Within r²SCAN+rVV10, a W_Mo center (site 1 of 2) in α-nickel molybdate (25% W) is found to have a net spin moment of the cell of 8 μB and a largest spin moment on one atom of 1.662 μB.

A Bi_Cu center in 3R-copper(I) aluminate (1 in 13) was studied in vdW-DF-cx, where its net spin moment of the cell equals 1.999 μB and its largest spin moment on one atom equals 0.537 μB.

Within DFT-r2SCAN, a neutral Sᵢ center in Mo₂STe₃ (P6̄m2, no. 187) (48-atom cell) (remark: doubtful) is found to have a net spin moment of the cell of 0.125 μB and a largest spin moment on one atom of 0.082 μB.

Ru₄Ir₅Co₃ (P3m1, no. 156) was studied in DFT-PBEsol (remark: doubtful), where its net spin moment of the cell equals 11.86 μB.

A Hg_Na center (7-fold site) in cryolite-type sodium hexafluorovanadate(III) (16.7% Hg) was studied in DFT-PBEsol, where its net spin moment of the cell equals 3 μB and its largest spin moment on one atom equals 1.240 μB.

Ti substituting for In in beta-InSe (P63/mmc) (1 in 16) was studied in r²SCAN+D3(BJ), where its net spin moment of the cell equals 0.993 μB and its largest spin moment on one atom equals 0.830 μB.

Within DFT-r2SCAN, an Au_Sn center in tetragonal rutile stannic oxide (12.5% Au) (remark: doubtful) is found to have a net spin moment of the cell of 0.500 μB and a largest spin moment on one atom of 0.210 μB.

Within r²SCAN+rVV10, a neutral Va_O center in Cr₂TiO₄ (C2/c, no. 15) (28-atom cell) (remark: doubtful: it relaxed to a cell whose proportions differ from the given one's by over 8%) is found to have a net spin moment of the cell of 0.000 μB and a largest spin moment on one atom of 3.156 μB.

A Fe_Ni center in CoNi₂Sn₄ (R3̄m, no. 166) (1 in 8) was studied in DFT-HSE06 (remark: doubtful), where its net spin moment of the cell equals 9.221 μB.

Within DFT-PBEsol, a neutral Va_N center in SrCaNI (P6₃mc, no. 186) (32-atom cell) (remark: doubtful) is found to have a net spin moment of the cell of 0.333 μB and a largest spin moment on one atom of 0.017 μB.

Within DFT (LDA), a N_O center (site 1 of 3) in cadmium gallate (CdGa₂O₄) (Ama2, no. 40) (1 in 24) is found to have a net spin moment of the cell of 1 μB and a largest spin moment on one atom of 0.732 μB.

Within mBJ, a neutral Tlᵢ center in AgTlSnF₆ (P312, no. 149) (27-atom cell) is found to have a net spin moment of the cell of 1 μB and a largest spin moment on one atom of 0.132 μB.

Within HLE16, Bi substituting for Sn in MgSnF6 (R-3) (1 in 4) is found to have a net spin moment of the cell of 0.997 μB.

Cl substituting for F (site 2 of 4) in BaFe2F8 (C2) (1 in 24) was studied in DFT-r2SCAN, where its net spin moment of the cell equals 0.000 μB and its largest spin moment on one atom equals 4.123 μB.

Sn substituting for Mn in Ge2MnTe4 (R-3m) (1 in 4) was studied in DFT-HSE06, where its net spin moment of the cell equals 10.88 μB and its largest spin moment on one atom equals 4.323 μB.

An Ag_Pb center (3-fold site) in lead tetroxide (Pb₃O₄) (P4₂/mbc, no. 135) (1 in 12) was studied in DFT (LDA), where its net spin moment of the cell equals 1 μB and its largest spin moment on one atom equals 0.354 μB.

Within DFT-PBEsol, a neutral Va_Zn center (site 2 of 3) in MgZn₆O₇ (Imm2, no. 44) (28-atom cell) (remark: doubtful: the moment doesn't fit the electron count, so bands are partly filled on this k-mesh) is found to have a net spin moment of the cell of 1.756 μB and a largest spin moment on one atom of 0.302 μB.

Within PBEsol+SOC, a Ce_Sc center in wolframite-type scandium niobate (1 in 4) is found to have a net spin moment of the cell of 0.931 μB, a largest spin moment on one atom of 0.663 μB and a largest orbital moment on one atom, in size of 0.645 μB.

Within DFT-r2SCAN, a neutral Va_Ge center in AgGeAsO₅ (C2/c, no. 15) (32-atom cell) is found to have a net spin moment of the cell of 0.000 μB and a largest spin moment on one atom of 0.424 μB.

A neutral Va_Ge center (site 2 of 2) in Ge₃SiC₄ (P6̄m2, no. 187) (32-atom cell) was studied in rVV10 (remark: doubtful), where its net spin moment of the cell equals 0.500 μB and its largest spin moment on one atom equals 0.391 μB.

Within AM05, a Ti_Ba center (9-fold site) in orthorhombic barium disilicide (1 in 8) is found to have a net spin moment of the cell of 2 μB and a largest spin moment on one atom of 1.388 μB.

Within DFT-PBEsol, a neutral O vacancy (site 2 of 3) in KTaO3 (C2/m) (30-atom cell) is found to have a net spin moment of the cell of 2 μB.

Ge substituting for O (site 5 of 5) in beta-V2O5 (P21/m) (1 in 20) was studied in DFT (LDA) (remark: doubtful: the moment doesn't fit the electron count, so bands are partly filled on this k-mesh), where its net spin moment of the cell equals 3.779 μB and its largest spin moment on one atom equals 1.080 μB.

A P_Se center (next to 1 Mn and 2 Pt) in a sheet of MnPt₂Se₆ (1 in 18) was studied in DFT-r2SCAN, where its net spin moment of the cell equals 10 μB and its largest spin moment on one atom equals 3.385 μB.